non-crystalline SiO2 with 4.1 surface OH groups per square nanometer, reaction O-[C4H12NSi]* + HfCp2Me2 → O-Hf(C5H5)2Me* + [C4H12NSi]Me (HfCp2Me2 = bis(cyclopentadienyl)dimethylhafnium) at a full inhibitor layer of bis(dimethylamino)dimethylsilane (bound by SiMe2(NMe2)2 + H* → SiC4H12N* + C2H7N; 2.1 per nm²), 1.45 nm² cell / r2SCAN+rVV10 (remark: not checked against measurements; a higher saddle may lie on the way; from a constrained structure, not a true saddle; one patch of a glass that a learned potential made; the slab has a lower form) / E_TS − E(separated reactants) 1.95 eV / energy barrier with respect to the adsorbed state 2.79 eV
gaseous CF3OCF3, name: bis(trifluoromethyl) ether / ωB97M-V//ωB97X-D3(BJ) (remark: not checked against measurements; spin-contaminated) / vertical detachment energy (VDE) of the anion as a loosely bound fragment complex 4.96 eV
an O vacancy with added N near the interface of amorphous SiO2 on amorphous InGaZnO4 (model 2), 1.3 Å into the amorphous InGaZnO4 from interface 2 / hybrid DFT (HSE06) (remark: one site in one model) / net spin magnetic moment in charge state 0 1 μ_B / distance from the N atom to its nearest bonded neighbor, Zn, in the 0 charge state 1.972 angstrom / IAO charge of the N atom, charge state 0 -0.83 e / largest Hirshfeld-projected spin on any one atom, an N atom, charge state 0 0.82 μ_B
amorphous 2:1:2 indium-gallium-zinc oxide, In atom (neighbours O at 2.02, 2.03, 2.14 and 2.22 Å; nearest metal Zn at 2.97 Å; 2.06 Å from the defect) at an O vacancy (charge +1; the missing O was bonded to 1 In, 1 Ga and 1 Zn; nearest metals Ga at 1.7 Å, Zn at 1.9 Å, In at 2.1 Å, Zn at 3.3 Å and In at 3.4 Å) / HSE06 on r2SCAN geometries (remark: not checked against measurements; a learned potential made the glass; this method's Ga and In couplings were 30 to 70% too small in two measured radicals; the isotropic part lacks core polarization; this form is never the stable one in HSE06) / A_iso(¹¹⁵In) 593 MHz / smallest-magnitude principal value of the ¹¹⁵In hyperfine tensor 554 MHz / principal hyperfine parameter A_ii of ¹¹⁵In (second largest in magnitude) 556 MHz / strongest principal hyperfine coupling to the indium-115 nucleus 670 MHz